{"formula": "OH-terminated amorphous SiO₂ (4.1 groups/nm²) bearing O-Ru(PhEt)(Et-chd·H)* formed from Ru(PhEt)(Et-chd) and O-H*", "case": "reaction Ru(PhEt)(Et-chd·H)* + H2 → Ru(Et-chd·H)(H2)* + PhEt, slab cell with a surface area of 1.45 nm²", "xc": "ωB97M-V//r2SCAN+rVV10", "remark": "not checked against measurements; a lower path may exist; from a constrained structure, not a true saddle; one patch of a glass that a learned potential made; the precursor's own reaction is doubtful; the slab has a lower form", "activation barrier (from the adsorbed state) [eV]": 2.04, "transition-state energy (relative to the separated reactants) [eV]": 1.95}